Simulation summary

Crystal	Space group	Method	Result
Y2MgO4	Pnma, #62	r2SCAN	formation energy from the elements -3.46 eV atom⁻¹
Dy2Mn3Co7	P-3m1	r2SCAN	density ρ 8.80 g cm⁻³; energy relative to competing phases 83 meV/atom; N(EF) 0.49 per eV per atom
In2SnO5	P-1	r²SCAN+rVV10	density ρ 7.23 g cm⁻³; energy relative to competing phases 47 meV/atom; cohesive energy per atom 4.75 eV atom⁻¹
Fe7Al8	P4/mmm, #123	PBEsol	compression modulus 164 GPa